First-principles data

According to DFT (r2SCAN), GdGaAl (P-6m2) has a bulk elastic modulus of 72 GPa.
According to r2SCAN+rVV10, PNS (Cc) has a crystal density of 2.57 g/cm^3, an energy relative to competing phases of 94 meV atom⁻¹ and an atomization energy per atom of 4.06 eV per atom.
According to DFT (r2SCAN), B2 FeCo has an E_f of -0.22 eV per atom.
According to DFT (r2SCAN), K2PdRuO6 (Imma) has an E_f of -1.07 eV per atom.
According to DFT (r2SCAN), SrHgIn3 (I4mm) has a magnetic moment of 0.00 μB/atom.
At the r2SCAN+rVV10 level, RbBeP (Cmce) shows a bulk elastic modulus of 39 GPa.
At the r2SCAN+rVV10 level, RbClO4 (P-3m1) shows an E_f of -0.73 eV per atom. Experiment gives RbClO4 (Pnma) a formation enthalpy of -103.87 kcal/mol (298 K).
At the r2SCAN+rVV10 level, CoIrSe2Br4 (Fdd2) shows a mean atomic volume of 23.9 Å³ per atom.
At the DFT (PBE) level, LiVMoCl6 (Fdd2) shows a theoretical E_gap of 1.04 eV.
According to r2SCAN+rVV10, Cs3SeF (Pm-3m) has a crystal density of 4.58 g/cm^3, an energy relative to competing phases of 13 meV atom⁻¹ and an atomization energy per atom of 3.13 eV per atom.
At the DFT (r2SCAN) level, NaB2H7 (C2) shows a crystal density of 0.97 g/cm^3, an energy relative to competing phases of 47 meV atom⁻¹ and an atomization energy per atom of 3.21 eV per atom.
According to r2SCAN+rVV10, K2Ti3O7 (P2_1/m) has a bulk elastic modulus of 103 GPa.
At the DFT (r2SCAN) level, NaYGeO4 (Pnma) shows a magnetic moment of 0.00 μB/atom.
According to rev-vdW-DF2, MgCl2·H2O (Pmn21) has a mean atomic volume of 15.5 Å³ per atom.
At the r2SCAN+rVV10 level, CsTlO2 (Pbca) shows a mean atomic volume of 20.9 Å³ per atom.
According to hybrid DFT (HSE06), strontium dithionate (P2_1/c) has a theoretical smallest direct band-gap energy E_g,dir of 7.44 eV.
At the DFT (r2SCAN) level, VMo2Re (Immm) shows a mean atomic volume of 14.7 Å³ per atom.
According to r2SCAN+rVV10, LuSc2O3Cl3 (Pmmn) has a crystal density of 4.04 g/cm^3, an energy relative to competing phases of 42 meV atom⁻¹ and an atomization energy per atom of 6.17 eV per atom.
According to DFT (r2SCAN), La2Mn2O5N (C2) has a crystal density of 6.90 g/cm^3, an energy relative to competing phases of 49 meV atom⁻¹, an atomization energy per atom of 5.98 eV per atom and a density of states at the Fermi energy of 0.08 per eV per atom.
At the DFT (r2SCAN) level, CaRh2As2 (I4/mmm) shows an elastic shear modulus of 38 GPa and a modulus of elasticity in tension of 102 GPa.
At the DFT (r2SCAN) level, K2AgMgF6 (P4/mmm) shows a crystal density of 3.69 g/cm^3, an energy relative to competing phases of 29 meV atom⁻¹ and an atomization energy per atom of 3.94 eV per atom.
At the the learned potential PET-MAD, at its own relaxed structure and not DFT's level, Ba4CaTc3O12 (R-3m) shows an equilibrium volume predicted by a machine-learned interatomic potential of 14.60 Å³ per atom, a formation energy from a machine learning potential at its own optimized geometries of -2.472 eV per atom and a formation energy with respect to competing phases, with relaxations and energies from the same ML interatomic potential of 45 meV atom⁻¹.
At the DFT (r2SCAN) level, diamond cubic silicon (Fd-3m) shows an E_f of 0.00 eV per atom.
At the DFT (r2SCAN) level, LaAgSn (P6_3mc) shows an E_f of -0.72 eV per atom.
At the DD-r2SCANH with spin-orbit coupling level, CsTaB2O6 (Pmn21) shows a DD-r²SCANH E_g(min. direct) − E_g(fundamental) of 0.32 eV.
According to r2SCAN+rVV10, ordered Sn0.5Ge0.5Te (R-3m) has a magnetic moment of 0.00 μB/atom.
At the DFT (r2SCAN) level, Rb2TaIBr6 (Fd-3m) shows a crystal density of 3.57 g/cm^3, an energy relative to competing phases of 60 meV atom⁻¹ and an atomization energy per atom of 3.20 eV per atom.
According to r2SCAN+U, Ba2Co2O5 (Ama2) has a mean atomic volume of 15.5 Å³ per atom.
According to DFT (r2SCAN), Ca2ZrTiO6 (R3) has a mean atomic volume of 12.9 Å³ per atom.
At the r2SCAN+rVV10 level, C15 GdMg2 shows an elastic shear modulus of 23 GPa and a modulus of elasticity in tension of 59 GPa.
At the DFT (PBE) level, Ti6BiSb (Pm-3) shows a mean atomic volume of 18.2 Å³ per atom.
According to G₀W₀@r2SCAN, Cs2MgSiTe4 (I-42m) (start: r²SCAN) has a smallest direct energy gap from single-shot GW with r²SCAN orbitals and eigenvalues of 3.15 eV and a lowest direct bandgap relative to the fundamental bandgap (one-shot GW from r2SCAN) of 0.18 eV.